When the reaction O-H* + MoO2Cl2 → O-MoO2Cl* + HCl at a full inhibitor layer of 1,2,4-triazole (bound by triazole + OH* → C2H2N3* + H2O; 3.4 per nm²) on amorphous SiO₂ with 4.1×10¹⁴ OH/cm² (supercell area of 1.45 nm²) is calculated with r²SCAN+rVV10 (remark: not checked against measurements; one patch of a glass that a learned potential made; the slab has a lower form), the transition-state energy relative to the separated reactants is 1.42 eV, the activation barrier from the adsorbed state is 2.51 eV, the E(adsorbed products) − E(separated reactants) is 1.08 eV and the overall energy change of reaction from isolated reactants to isolated products is 0.76 eV. When the reaction Ru(PhEt)(Et-chd) → Ru(PhEt)* + Et-chd* (Ru(PhEt)(Et-chd) = (1-ethyl-1,4-cyclohexadiene)(ethylbenzene)ruthenium) at a full inhibitor layer of acetic acid (bound by AcOH → C2H3O2* + ½ H2; 7.6 per nm²) on Ru(0001) (clean surface) (supercell area of 1.57 nm²) is calculated with rev-vdW-DF2//r²SCAN+rVV10 (remark: not checked against measurements; a structure isn't fully relaxed; a surface atom is drawn up, over an unknown barrier; from a constrained structure, not a true saddle; its electronic state is in doubt), the transition-state energy relative to the separated reactants is 6.07 eV, the activation barrier from the adsorbed state is 6.52 eV and the change in transition-state energy on inhibition, inhibited minus uninhibited, most favourable site on each surface is 7.73 eV.